DFT results

crystal & space group & method & width of the energy range where the principal components of Re ε differ in sign [eV] & mean interband ε″ (800–2500 nm) \\
\hline
In3Nb12Ta & Pmmm & DFT (r2SCAN) & 0.00 & 60 \\
DyCuAl & P-62m & DFT (r2SCAN) & 0.00 & 32 \\